1. beta-silicon nitride, Ge<sub>Si</sub>: r²SCAN distance from the Ge atom to its nearest neighbour, N (charge -2) 1.95 Å, displacement of the Ge atom from the lattice site (charge -2) 1.63 Å
2. indium aluminum nitride InAl<sub>7</sub>N<sub>8</sub> (space group Cm), Ge<sub>In</sub>, alloy with an ordered atomic arrangement: HSE distance from the Ge atom to its nearest neighbour, N (charge +1) 1.86 Å, displacement of the Ge atom from the lattice site (charge +1) 0.02 Å
3. silicon carbodiimide nitride (space group Aea2), Ge<sub>Si</sub>: DD-RSH-CAM (remark: this charge state isn't settled) distance from the Ge atom to its nearest neighbour, N (charge +1) 1.79 Å, displacement of the Ge atom from the lattice site (charge +1) 0.09 Å, distance from the Ge atom to its nearest neighbour, N (charge 0) 1.79 Å, displacement of the Ge atom from the lattice site (charge 0) 0.04 Å, distance from the Ge atom to its nearest neighbour, N (charge -2) 1.98 Å, displacement of the Ge atom from the lattice site (charge -2) 0.46 Å
4. disilicon dinitride oxide (space group Cmc2<sub>1</sub>), Ge<sub>Si</sub>: r²SCAN distance from the Ge atom to its nearest neighbour, N (charge -2) 1.92 Å, displacement of the Ge atom from the lattice site (charge -2) 0.45 Å